HSE06 hybrid DFT run on NaSr2InI5Br (space group No. 1) (remark: doubtful: it includes the strain energy of another functional's geometry) finished: E_mix (ref. NaSr2InBr6 and NaSr2InI6, both R3) = 0.657 meV atom⁻¹